AlAs4Ga2In (R3m), -1% axial strain in the [0001] direction | PET-MAD-S 1.6 (machine-learned potential) | E(ε) − E(0): 0.864 meV/atom | uniaxial tensile stress (negative in compression): -1.163 GPa
Al3La2O9Y (Cmmm), +2.4% biaxial strain parallel to (001) | SevenNet-0 (machine-learned potential) | E(ε) − E(0): 12.78 meV/atom | half-trace of the in-plane stress tensor (compression negative): 7.624 GPa
Li2MnF6 (P-3m1), +1% biaxial strain in the (0001) plane | MACE-MPA-0 (machine-learned potential) | E(ε) − E(0): 0.717 meV/atom | half-trace of the in-plane stress tensor (compression negative): 1.036 GPa
KGaSe2 (I-42d), +1.6% biaxial strain in the (001) plane | r2SCAN meta-GGA | E(ε) − E(0): 2.589 meV/atom | half-trace of the in-plane stress tensor (compression negative): 0.927 GPa